{"formula": "methylated amorphous SiO2 (a model of SiOCH), with 2.8 Si-CH3 and 1.4 OH per nm²", "case": "reaction O-H* + AlHMe2 → O-AlHMe* + CH4 (AlHMe2 = hydridodimethylaluminium) at a full inhibitor layer of (dimethylamino)trimethylsilane (bound by SiMe3(NMe2) + H* → SiC3H9* + C2H7N; 0.7 per nm²), 1.45 nm² cell, gas at 10 Pa", "xc": "transition-state theory on r2SCAN+rVV10", "remark": "not checked against measurements; one patch of a glass that a learned potential made; the slab may have a lower form; with estimated vibrations", "log10 A (s⁻¹), reaction from the adsorbed state, 250 °C": 13.3, "log10 of the rate constant from the adsorbed state in s⁻¹ at 250 °C": -0.4}
{"formula": "bare Ru(0001)", "case": "reaction [C3H3N2]* + Ru(tmm)(CO)3 → [C3H3N2]Ru(tmm)(CO)2* + CO (Ru(tmm)(CO)3 = tricarbonyl(trimethylenemethane)ruthenium) at a full inhibitor layer of imidazole (bound by imidazole → C3H3N2* + ½ H2; 4.4 per nm²), 1.57 nm² cell, gas at 10 Pa", "xc": "transition-state theory on rev-vdW-DF2//r2SCAN+rVV10", "remark": "not checked against measurements; a spectator ligand has slipped on or left its metal; an unconfirmed saddle; the separated products may be too high; the top may be a constrained point on the way into the layer; with estimated vibrations", "lg(r_net / s⁻¹) per site, competing pathways excluded, T = 150 °C": -12.8, "lg(r_net / s⁻¹) per site, competing pathways excluded, T = 250 °C": -10.6, "lg(r_net / s⁻¹) per site, competing pathways excluded, T = 350 °C": -9.0}
{"formula": "amorphous HfO₂ with 6.7 OH per 100 Å² of surface", "case": "reaction O-[C3H9Si]* + Y(MeCp)3 → O-Y(MeCp)2* + [C3H9Si]MeCp (Y(MeCp)3 = tris(methylcyclopentadienyl)yttrium) at a full inhibitor layer of (dimethylamino)trimethylsilane (bound by SiMe3(NMe2) + H* → SiC3H9* + C2H7N; 2.5 per nm²), less one molecule per cell,, 1.19 nm² periodic slab, gas held at 10 Pa", "xc": "transition-state theory on ωB97M-V//r2SCAN+rVV10", "remark": "not checked against measurements; a higher saddle may lie on the way; a spectator ligand has slipped on or left its metal; one patch of a glass that a learned potential made; with estimated vibrations", "log10 of the rate constant from the adsorbed state in s⁻¹ at 250 °C": -24.0}
{"formula": "bare W(110)", "case": "reaction C4H9S* → C4H8 + SH* at a full inhibitor layer of butanethiol (bound by BuSH → C4H9S* + ½ H2; 6.1 per nm²), 1.48 nm² cell", "xc": "transition-state theory on rev-vdW-DF2//r2SCAN+rVV10", "remark": "r2SCAN+rVV10 missed its lab check on layers' densities and losses; with estimated vibrations", "log10 of the forward rate constant in s⁻¹ at 250 °C": -3.0}
{"formula": "bare a-Al₂O₃", "case": "reaction [C6H5N]H* + Ru(EtCp)2 → [C6H5N]Ru(EtCp)* + EtCpH (Ru(EtCp)2 = bis(ethylcyclopentadienyl)ruthenium) at a full inhibitor layer of aniline (bound by aniline → C6H6N* + H*; 2.7 per nm²), less one molecule per cell,, 1.11 nm² periodic slab, gas held at 10 Pa", "xc": "transition-state theory on ωB97M-V//r2SCAN+rVV10", "remark": "not checked against measurements; crowded by its periodic images; one patch of a glass that a learned potential made; with estimated vibrations", "lg(r_net / s⁻¹) per site, competing pathways excluded, T = 150 °C": -36.3, "lg(r_net / s⁻¹) per site, competing pathways excluded, T = 250 °C": -27.3, "lg(r_net / s⁻¹) per site, competing pathways excluded, T = 350 °C": -22.9}
{"formula": "bare Cu(110)", "case": "reaction Ru(tmm)(CO)3 → Ru(tmm)(CO)2* + CO* (Ru(tmm)(CO)3 = tricarbonyl(trimethylenemethane)ruthenium), 1.08 nm² cell, gas at 10 Pa", "xc": "transition-state theory on r2SCAN+rVV10", "remark": "this method missed its lab check on sticking probabilities; a higher saddle may lie on the way; the adsorbed molecule has a nearly broken bond; with estimated vibrations", "log10 A (s⁻¹), reaction from the adsorbed state, 250 °C": 13.7, "log10 of the rate constant from the adsorbed state in s⁻¹ at 250 °C": 5.6}
{"formula": "TiN(100) (clean surface)", "case": "reaction [C4H9S]* + AlHMe2 → Me* + [C4H9S]AlHMe (AlHMe2 = hydridodimethylaluminium) at a full inhibitor layer of butanethiol (bound by BuSH → C4H9S* + ½ H2; 5.6 per nm²), less one molecule per cell,, 1.78 nm² periodic slab, gas held at 10 Pa", "xc": "transition-state theory on optB88-vdW//r2SCAN+rVV10", "remark": "not checked against measurements; from a constrained structure, not a true saddle; other bonds change too; the products lie above the transition state; the reference layer relaxed to a lower form; the top may be a constrained point on the way into the layer; with estimated vibrations", "lg(r_net / s⁻¹) per site, competing pathways excluded, T = 150 °C": -5.6, "lg(r_net / s⁻¹) per site, competing pathways excluded, T = 250 °C": -4.5, "lg(r_net / s⁻¹) per site, competing pathways excluded, T = 350 °C": -4.1}
{"formula": "Si(100)-(2×1), with one H on each dimer atom, carrying the product of MoOF4 → MoOF4* (with new covalent bonds, with further changes of bonds)", "case": "H2 adsorbed, 1.18 nm² periodic slab, gas held at 10 Pa", "xc": "transition-state theory on HSE06-D3(BJ)//r2SCAN+rVV10", "remark": "not checked against measurements; the precursor's own reaction is doubtful", "log10 of the equilibrium site occupancy (fraction of sites) by the intact molecule at 250 °C, neglecting reactions": -9.0}
{"formula": "clean CoSi₂(111) surface with Si-Co-Si trilayer termination", "case": "reaction MoF6 → MoF5* + F*, 1.10 nm² periodic slab, gas held at 10 Pa", "xc": "transition-state theory on rev-vdW-DF2//r2SCAN+rVV10", "remark": "this method missed its lab check on sticking probabilities; a higher saddle may lie on the way; a lower path may exist; a structure isn't fully relaxed; includes a rearrangement of the surface; other bonds change too; the adsorbed molecule has a nearly broken bond; the product can fall back, so it assumes a further step that takes 1 s; the saddle covers only part of the step; the saddle may be that of another motion", "lg(r_net / s⁻¹) per site, competing pathways excluded, T = 150 °C": 4.2, "lg(r_net / s⁻¹) per site, competing pathways excluded, T = 250 °C": 4.2, "lg(r_net / s⁻¹) per site, competing pathways excluded, T = 350 °C": 4.1, "lg(r_net / s⁻¹) per site, competing pathways excluded, T = 450 °C": 3.2}
{"formula": "bare β-Mo2N(001)", "case": "MoCl5 adsorbed, 1.44 nm² periodic slab, gas held at 10 Pa", "xc": "transition-state theory on r2SCAN+rVV10", "remark": "not checked against measurements; r2SCAN+rVV10's magnetism here may be an artefact; the slab has a lower form", "log10 of the equilibrium site occupancy (fraction of sites) by the intact molecule at 250 °C, neglecting reactions": 0.0}
{"formula": "Mo(110), with half a layer of O in threefold hollows (2×1)", "case": "reaction [C4H9S]* + Ru(EtCp)2 → EtCp* + [C4H9S]Ru(EtCp) (Ru(EtCp)2 = bis(ethylcyclopentadienyl)ruthenium) at a full inhibitor layer of butanethiol (bound by BuSH → C4H9S* + ½ H2; 5.0 per nm²), less one molecule per cell,, 1.82 nm² cell", "xc": "r2SCAN+rVV10", "remark": "not checked against measurements; a higher saddle may lie on the way; from a constrained structure, not a true saddle; the reference layer relaxed to a lower form", "ETS − E(separated reactants) [eV]": 2.83, "barrier height measured from the adsorbed state [eV]": 3.48}
{"formula": "amorphous Si3N4 with 4.3 NH2 and 4.3 NH per nm², carrying the product of N-H* + Ru(dmpd)2 → N-Ru(dmpd)* + Hdmpd", "case": "reaction Ru(dmpd)* + H2 → RuH* + Hdmpd, 1.16 nm² of surface per supercell", "xc": "r2SCAN+rVV10", "remark": "one patch of a glass that a learned potential made; the precursor's own reaction is doubtful; the saddle covers only part of the step; the slab has a lower form", "dTS(H–C) of the bond formed in the reaction [Å]": 1.65, "dTS(Ru–H) of the bond formed in the reaction [Å]": 1.63, "H-H separation in the transition state, bond broken in the reaction [Å]": 1.72, "lower bound on the imaginary frequency of the transition state [cm⁻¹]": 679}